compound & symmetry & functional & cohesive energy by AFQMC [eV per atom] & share of the cohesive energy that comes from correlation [%] & experiment \\
\hline
tetragonal Ag$_{2}$SrO$_{2}$ & #141 & AFQMC on cohesion (with the RPA's size correction) & 3.84 & 53 & - \\
tetragonal AlGaCuPN$_{4}$ & #82 & AFQMC on cohesion (with the RPA's size correction) & 4.89 & 46 & - \\
γ-orthorhombic boron & - & AFQMC on cohesion (with the RPA's size correction) & 5.95 & 27 & B (phase not stated): cohesive energy 565 kJ/mol, or 5.86 eV per atom (atomisation enthalpy at 298 K) \\
rhombohedral GaZnPS & #160 & AFQMC on cohesion (with the RPA's size correction) & 3.46 & 42 & - \\
orthorhombic Be$_{2}$SiON$_{2}$ & #36 & AFQMC on cohesion (with the RPA's size correction) & 5.98 & 30 & - \\
tetragonal Al$_{2}$GeS & #122 & AFQMC on cohesion (with the RPA's size correction) & 4.08 & 38 & - \\
SrMgAsF & P4/nmm & AFQMC on cohesion (with the RPA's size correction) & 4.00 & 31 & - \\
orthorhombic Al$_{2}$CuPN$_{4}$ & #31 & AFQMC on cohesion (with the RPA's size correction) & 5.22 & 42 & - \\